Task: estimate the harmonic transition-state theory on optB88-vdW//rev-vdW-DF2 result for the reaction Ta((CH3)3CN)(N(CH3)2)2N* + H* → Ta((CH3)3CN)(N(CH3)2)N* + HN(CH3)2* on N-terminated ε-TaN(10-11) (remark: the same calculation in rev-vdW-DF2 missed its lab check on barriers).
Answer: log10 of the forward rate constant in site⁻¹ s⁻¹ at 200 °C and unit coverages -8.3, log10 of the forward rate constant in site⁻¹ s⁻¹ at 300 °C and unit coverages -4.7, log10 of the forward rate constant in site⁻¹ s⁻¹ at 400 °C and unit coverages -2.2 and log10 of the backward rate constant in site⁻¹ s⁻¹ at 300 °C and unit coverages -2.9

Q: What does DFT-r2SCAN give for an O atom (bonded to 2 In and 2 Zn; 3.16 Å from the defect) at an O vacancy holding two H (charge +2; as one H on metal and a hydroxyl; the missing O was bonded to 4 In; nearest metals In at 1.9 Å, In at 2.0 Å, In at 2.4 Å, In at 2.6 Å and In at 3.3 Å) in amorphous ternary oxide containing indium and zinc in a mole ratio of 2 to 1 (remark: not checked against measurements; a learned potential made the glass; includes a lasting rearrangement of the glass; without the cell's charged background, about 0.2 eV higher per unit of positive charge; with the core hole its sign may differ)?
A: The initial-state contribution to the O 1s binding energy shift from the average over O atoms in the defect-free film is -0.08 eV and the defect-induced initial-state shift in the O 1s binding energy of the same atom is 0.28 eV.

Q: What does r²SCAN with a full core hole give for an O atom (neighbours Ga at 1.83 Å (which has 4 O), Ga at 1.92 Å (4 O), Ga at 1.98 Å (5 O); 1.82 Å from the defect) at an O vacancy (charge +2; the missing O was bonded to 3 Ga; nearest metals Ga at 2.0 Å, Ga at 2.2 Å, Ga at 2.6 Å, Ga at 3.1 Å and Ga at 3.4 Å) in Ga₂O₃ in the amorphous phase (broadened by 1 eV, energy scale aligned to the experimental peak of ZnO) (remark: not checked against measurements; a learned potential made the glass)?
A: The O K-edge XAS peak cross-section (1st of 3 peaks) is 1.19 Mb, the peak absorption cross section at the oxygen K edge (2nd peak out of 3) is 0.83 Mb and the O K-edge XANES peak cross-section (peak 3 of 3) is 0.42 Mb.

Q: What does DFT-r2SCAN give for Ca on Zr's site next to Si on Zr's site in monoclinic ZrO2 (P21/c) (charge -2, C1 symmetry, local vibrational mode: the 2nd highest of 3)?
A: The fractional contribution to the kinetic energy of the mode from one oxygen atom located 1.66 Å from the defect silicon is 0.46, the proportion of the vibrational mode's kinetic energy localised on the silicon of the defect is 0.25 and the fractional contribution to the kinetic energy of the mode from one oxygen atom located 1.67 Å from the defect silicon is 0.20.

Q: What does r²SCAN+rVV10 give for layered hexagonal Al₀.₆₇Sc₀.₃₃N alloyed with Ca and Hf (8.33% and 8.33% of the cation sublattice, respectively), flat layers imposed (fully relaxed, single Al₂₄Sc₁₆Hf₄Ca₄N₄₈ SQS) (remark: not checked against measurements)?
A: The energy relative to the wurtzite phase is 51.9 meV per formula unit.

Task: estimate the r²SCAN on r²SCAN+rVV10 geometries result for a C atom (in C4H9O; bonded to 3 H and C; one of 3 alike) of the adsorbed product of the step OH* + tBuOH → OtBu* + H2O on hydroxylated (001) surface of anatase TiO₂ with 4.7 terminal OH groups per nm² (0.78 nm⁻² coverage) (remark: the real surface's full reconstruction is left out; the product may have lower forms).
Answer: C Bader charge (ground state) -0.03 e, q_Bader(C) with the core hole (hole charge included) -1.13 e, gain in QTAIM electron population of the adsorbate due to the core hole (exaggerates the charge transfer) 0.16 and range of initial-state C 1s core-level shifts among like atoms (max − min) 0.13 eV

Task: estimate the DD-r²SCAN result for the N-Sn pair (NAs–SnGa) in zinc blende gallium arsenide (F-43m) (lowest-energy configuration for each charge state) (remark: the pair may not be bound).
Answer: relaxation volume in charge state +1 with the Fermi level at the valence band maximum -16.5 Å³, defect relaxation volume in charge state +1 at EF = E_CBM 1.7 Å³, linear strain dependence of the formation energy under in-plane biaxial tension on (001), defect charge +1, Fermi level pinned at the valence band edge 88 meV/%, rate of change of the formation energy with uniaxial-stress tensile strain along [110], q = +1, Fermi energy at the valence band edge, lowest value over orientations 41 meV/% and max. dE_f/dε over orientations (uniaxial stress ∥ [110], tensile ε > 0, q = +1, EF = E_VBM) 46 meV/%

Task: estimate the HSE06 (partly with r²SCAN force constants) + T-matrix result for Na on Zn's site in ZnInGaO4 (R3m) (ordered model, charge -1) (remark: not checked against measurements; the defect's scattering is probably a little low; a charged defect's resonance can depend on the cell's size; the change in the bonds probably reaches beyond the atoms calculated; the real, disordered material conducts heat much less well).
Answer: lowest phonon scattering resonance frequency (sharp or broad) from phase-shift analysis 4.9 THz

Q: What does PBE0-D3(BJ) on r²SCAN+rVV10 geometries give for the reaction Si-C + HCl → Si-Cl + H-C of one molecule with one Si-C bond in amorphous silicon oxycarbide with 9% C and no H (modelled as Si42C10O64) (at one 1.88 Å bond picked for a low product, with the attacked Si bonded to 3 O and 1 C, and the leaving C to 4 Si at angles of 108°, 110° and 128° to the bond) (remark: the glass is a bond-switching model; the highest of 2 saddles)?
A: The computed E_LUMO − E_HOMO at Γ for the TS cell is 6.29 eV.

Task: estimate the HSE06+D3(BJ) result for an O vacancy near the interface of amorphous Al2O3 on SnO(001) (0.8 Å into the amorphous Al2O3 from interface 2, at a site bonded to 2 Al, Fermi level at the VBM of SnO, against O2 molecules) (remark: one site in one model; includes a wider rearrangement of the stack; not converged with the cell's size; a lower structure may be missing; not checked against measurements).
Answer: E_f (q = +2) 5.91 eV

Q: What does rev-vdW-DF2 give for the dissociation of adsorbed Al(CH₃)₂Cl into adsorbed Al(CH₃)₂ and Cl on CO-precovered Al/Ni-terminated NiAl(110) (8.5 CO/nm²) (slab area 0.94 × 10⁻¹⁴ cm² per cell) (remark: this method missed its lab check on clean surfaces' barriers; the saddle has no imaginary mode on a rigid slab; any barrier to entering the layer is left out)?
A: The transition-state energy relative to the gas-phase reactant is -0.22 eV.

Task: estimate the RPBE on r²SCAN geometries result for Bi diffusion by exchange with a vacancy in hexagonal titanium (Ti) (P6₃/mmc) (occupying the Ti lattice site, associated with a missing Ti atom) (remark: not checked against measurements).
Answer: in-plane migration barrier, (001) plane 0.66 eV, Em (3D), upper bound 0.73 eV, peak energy of the highest impurity–vacancy exchange step, measured from the most strongly bound impurity–vacancy pair 0.36 eV and impurity–vacancy binding energy (positive if attractive) 0.38 eV

Task: estimate the harmonic transition-state theory on RPBE//rev-vdW-DF2 result for the reaction Rh(C2H4)2(acac)* → Rh(C2H4)2* + acac* on Rh(211) precovered with 5.6 Al per nm² (1.78 nm² cell, acac: acetylacetonate) (remark: it may split as it lands; may be too fast, as any rise to the separated fragments isn't counted).
Answer: log10 of the forward rate coefficient in s⁻¹ at 200 °C 8.6, log10 of the forward rate coefficient in s⁻¹ at 300 °C 9.2 and log10 of the forward rate coefficient in s⁻¹ at 400 °C 9.7

Task: estimate the PBEsol on HSE06 geometries result for the Si-Ti pair (SiC–TiSi) in 4H-silicon carbide (4H polytype, charge +1, spin 1/2, on the quasi-cubic site of C and the quasi-cubic site of Si, about C3v symmetry, nucleus: Si with 4 C at 1.88 to 2.00 Å, 6.66 Å from the atom with the most spin) (remark: the isotropic part lacks core polarization).
Answer: Fermi-contact hyperfine coupling a for silicon-29 -14.9 MHz and anisotropic part b of the silicon-29 hyperfine interaction (where A∥ = a + 2b) -2.49 MHz

Q: What does r²SCAN molecular dynamics give for one impact of a neutral 5 eV H atom on Cl:Si₀.₅Ge₀.₅(100)-2×1 with one terminal Cl on each of the two atoms of every dimer (incident along the surface normal, on a trajectory passing 0.53 Å from the Cl atom 2.0 Å above the top and 1.22 Å from the Ge atom at the top, substrate at 0 K, depth measured down from the topmost host atom, negative above it) (remark: one trajectory, not a mean)?
A: The projectile depth after 0.3 fs is -4.95 angstrom, the projectile depth after 2.3 fs is -4.32 angstrom, the projectile depth after 4.4 fs is -3.69 angstrom, the projectile depth after 6.4 fs is -3.06 angstrom, the projectile depth after 7.5 fs is -2.82 angstrom and the projectile depth after 9.3 fs is -2.79 angstrom.

Q: What does DFT-PBEsol give for Pca2₁ HfO₂ with 6.25% Gd on cation sites, compensated by vacancies on 1.56% of O sites (uniform switching through the tetragonal structure, (001) film, ε_biax = -3%, one quasirandom Hf₃₀Gd₂O₆₃ cell) (remark: the same calculation in r2SCAN+rVV10 missed its lab check; real films switch at far lower fields)?
A: The homogeneous-switching coercive field from the path's steepest slope, forward is 14.2 MV/cm and the homogeneous-switching coercive field from the path's steepest slope, backward is 11.1 MV/cm.

Q: What does DFT-r2SCAN give for an ordered alloy with Sb on 1 of 8 N sites in aluminum nitride (AlN) (P6₃mc) (wurtzite, charge-neutral Al₈N₇Sb supercell, space group P3m1, (10-10)[-12-10] shear, other stress components relaxed)?
A: The ΔV/V0 at shear strain γ = 1.4% is 0.0 %, the ΔV/V0 at shear strain γ = 3.5% is 0.0 %, the ΔV/V0 at shear strain γ = 7% is -0.1 %, the ΔV/V0 at shear strain γ = 10.5% is -0.2 %, the ΔV/V0 at shear strain γ = 14% is -0.5 % and the ΔV/V0 at shear strain γ = 17.5% is -0.8 %.

Q: What does r²SCAN + Landauer transport give for C-decorated Σ3 (112)[1-10] coherent twin boundary of bcc W (solute in interstitial positions, 8.13 per nm² of boundary area) (remark: this method missed its lab check on pure metals' clean boundaries; may not be converged)?
A: The ΔRA relative to the clean boundary is 0.604 fΩ m², the Sharvin-corrected specific resistance is 1.60 fΩ m², the R̄ is 57.2 % and the Landauer conductance per unit area is 0.3579 ×10¹⁵ S/m².

Task: estimate the PBEsol on r²SCAN geometries result for the recoil ejection of TiO from the surface of initially bare TiN(100), with N replaced by 2 O at 5.6 per nm² (kick along the outward normal to the group TiO as a whole with ligands that it shared with its neighbours, which has 1 Ti-N, 3 Ti-O and 1 O-Ti bonds to the surface and whose Ti is outermost, 0.71 nm² cell at 0 K) (remark: not checked against measurements).
Answer: single-point removal energy of neutral TiO with no geometry optimization 13.03 eV

Q: What does RPBE ΔSCF on r²SCAN+rVV10 geometries give for a C atom (in CF; bonded to F, and to 3 Co of the surface) of reacted CF2 (split into CF (on Co) and F (on Co)) on bare Co(0001) (coverage 1.19 per nm²) (remark: not checked against measurements; other products may be lower)?
A: The work-function-corrected C 1s binding energy shift vs. C with 2 bonded F neighbours in CF₂ vapour (Φ of the adsorbate-free surface added) is -8.16 eV.

Task: estimate the DFT-r2SCAN result for an O atom (bonded to 4 Zn; 3.28 Å from the defect) at interstitial H (charge -1; as a hydroxyl; nearest metals Zn at 2.5 Å, Zn at 2.5 Å, Zn at 2.6 Å, Zn at 2.6 Å and Zn at 2.9 Å) in amorphous ternary oxide containing gallium and zinc in a mole ratio of 1 to 5 (remark: not checked against measurements; a learned potential made the glass; it may ionize in a larger cell; metals trap two of the electrons, and in HSE06 such forms are almost never as stable as charge +1; includes a lasting rearrangement of the glass; without the cell's charged background, about 0.2 eV higher per unit of positive charge; with the core hole its sign may differ).
Answer: initial-state contribution to the O 1s binding energy shift from the average over O atoms in the defect-free film 0.01 eV and defect-induced initial-state shift in the O 1s binding energy of the same atom 0.06 eV

Q: What does HSE06 ΔSCF on r²SCAN geometries give for Ga on Ge's site next to a vacancy of Ge in diamond-cubic Ge (Fd-3m) (at the measured lattice, charge -3, atom: Ga with 3 Ge at 2.42 to 2.43 Å, part of the defect) (remark: such values missed their lab check, which had only other elements; one k-point can split like atoms by about 0.3 eV; less sure, as charge may have moved towards the hole)?
A: The Ga 2p binding energy minus that of gallium substituting for germanium in charge state -1 is 0.29 eV.

Q: What does RPBE//rev-vdW-DF2 give for Si₂Cl₆* scission to SiCl₂SiCl₃* + Cl* on Si-terminated IrSi (011) (axis convention b < a < c) precovered by 7.6 Si nm⁻² (slab area 1.57 × 10⁻¹⁴ cm² per cell) (remark: it binds differently on the clean surface)?
A: The change in transition-state energy from the clean surface, with both energies relative to the gas is -0.39 eV.

Q: What does r²SCAN molecular dynamics give for one impact of a neutral 25 eV Ar atom on H-passivated Si(110) (one H per top-layer Si) (incidence normal to the surface, impact site 0.1 Å from the uppermost Si atom, passing 0.91 Å from H sitting 1.2 Å above the top and 0.10 Å from Si sitting at the top, target at 0 K, depths relative to the host's topmost atom, positive down) (remark: one trajectory, not a mean)?
A: The rise in potential energy 333 fs into the simulation is 13.44 eV and the rise in potential energy 374.3 fs into the simulation is 13.01 eV.

Q: What does transition-state theory with Eckart tunneling on CCSD(T)//ωB97X-D3(BJ) give for the gas-phase oxidative addition of CH₃OH to RhH(CO)₃ to form RhH₂(CH₃O)(CO)₃ (remark: the same calculation in ωB97M-V missed its lab check on rates; may be far slower at low pressure; its basis overbinds saddles with such heavy atoms, so the barrier is probably too low)?
A: The log10 k_HPL at 100 °C (k in cm³/molecule/s) is -34.3, the log10 k_HPL at 200 °C (k in cm³/molecule/s) is -30.2, the log10 k_HPL at 300 °C (k in cm³/molecule/s) is -27.4 and the log10 k_HPL at 400 °C (k in cm³/molecule/s) is -25.4.

Q: What does rev-vdW-DF2 give for an antiparallel heterobilayer of MgCl₂ on SnS₂ undergoing interlayer sliding from AbC AcB to AbC BaC (stacking sequence read from the bottom up, capital letters denote anions, lattice-matched by strain) (remark: not checked against measurements)?
A: The lattice constant a is 3.660 angstrom, the change in the potential step ΔV = V(vacuum above) − V(vacuum below) is 5.7 mV, the switchable 2D polarisation (half the magnitude of the change in vertical dipole per unit area) is 0.025 pC/m and the maximum interlayer shear stress for sliding out of AbC AcB stacking is 231 MPa.

Q: What does HSE06 on r²SCAN geometries give for an O atom (bonded to 1 In and 2 Ga; 2.43 Å from the defect) at an O vacancy with one H 2.3 Å away (charge -1; as H on metal; the missing O was bonded to 2 In and 2 Ga; the metals nearest to the vacant site are In at 1.8 Å, Ga at 2.2 Å, In at 2.4 Å, Ga at 2.4 Å and In at 2.8 Å) in amorphous In-Ga-Zn oxide (In:Ga:Zn = 3:2:1) (remark: such values missed their lab check; a learned potential made the glass; metals trap two of the electrons, and in HSE06 such forms are almost never as stable as charge +1)?
A: The nuclear quadrupole coupling constant C_Q of ¹⁷O is 4.65 MHz.

Q: What does HSE06 ΔSCF give for an O atom (bonded to 1 Si at 1.59 Å and 1 Hf at 2.08 Å with an angle of 131°; 2.5 Å from the defect's centre; 0.5 Å into the amorphous SiO2 from the interface) at interstitial H (charge -1; 0.4 Å into the amorphous SiO2 from the interface) in a stack of amorphous HfO2 on amorphous SiO2 (remark: atoms' shifts narrowly missed their lab check; one small model of the interface; includes a wider rearrangement of the stack; includes this model's interface dipole)?
A: The oxygen 1s binding energy minus its average over the interior of the amorphous HfO₂ lacking the defect is -0.05 eV.

Task: estimate the r²SCAN+rVV10//rev-vdW-DF2 result for solid Gd(C10H10F7O2)3(bipy) (C10H10F7O2 has SMILES CC(C)(C)C(=O)C=C([O-])C(F)(F)C(F)(F)C(F)(F)F) (molecular crystal, space group P21/c, Z = 4 in the primitive cell, hypothetical structure based on the Dy analogue) (remark: the same calculation in rev-vdW-DF2 missed its lab check on differences between like compounds).
Answer: static energy of sublimation ΔE_sub, phonons and molecular vibrations excluded 219.4 kJ mol⁻¹ and ΔH_sub(298 K) estimated as ΔE_static − 2RT 214.4 kJ mol⁻¹

Task: estimate the HSE06 ΔSCF on r²SCAN geometries result for an O atom (neighbours Zn at 1.88 Å (which has 4 O), Zn at 1.95 Å (4 O), In at 2.14 Å (4 O); 2.34 Å from the defect) at an O vacancy with one H 2.6 Å away (charge -1; as H on metal; the missing O was bonded to 2 In and 2 Zn; the metals nearest to the vacant site are In at 1.6 Å, In at 1.9 Å, Zn at 2.6 Å, Zn at 2.7 Å and Zn at 2.9 Å) in a-In–Ga–Zn–O with cation ratio In:Ga:Zn = 5:1:6 (remark: not checked against measurements; a learned potential made the glass; it may ionize in a larger cell; metals trap two of the electrons, and in HSE06 such forms are almost never as stable as charge +1; without the cell's charged background, about 0.2 eV higher per unit of positive charge).
Answer: O 1s core-level shift (CLS) from the mean O binding energy in the pristine film -0.79 eV

Q: What does rev-vdW-DF2 with spin-orbit coupling give for a bilayer of GaSe-type Ga2SSe (S-Ga-Ga-Se from the bottom) on H-MoTe2 in AbA CbbC stacking (sites lettered from the bottom, anions in capitals, strained to a common lattice) (remark: not checked against measurements)?
A: The valence band maximum at the K point with respect to the top-surface vacuum level is -4.810 eV, the VBM weight on layer 1 from the bottom is 100 %, the VBM weight on layer 2 from the bottom is 0.00 %, the CBM energy at the K point referenced to the top-surface vacuum level is -3.983 eV, the fraction of the CBM state localized on layer 1 from the bottom is 100 % and the fraction of the CBM state localized on layer 2 from the bottom is 0.00 %.

Q: What does r²SCAN+rVV10 give for the reaction P=O + HCl → P(Cl)-OH of one molecule with one P=O bond in P-doped amorphous SiO2 (PSG) with eight Si atoms for every P atom (simulation cell Si₃₂P₄O₇₄) (selected typical bond: 1.45 Å, bonds from target P to O: 1.45, 1.57, 1.58 and 1.58 Å, coordination of the double-bond O: 1 P) (remark: this method missed its lab check on reaction energies; the glass is a bond-switching model)?
A: The energy of the product minus that of the free molecule plus the empty glass is 0.80 eV.